DFT results

- CrPt$_5$ (Cmmm): r2SCAN formation energy -0.24 eV atom⁻¹
- InSn (Pmmn): OFR2 (remark: doubtful: it includes the strain energy of another functional's geometry) formation energy 0.08 eV atom⁻¹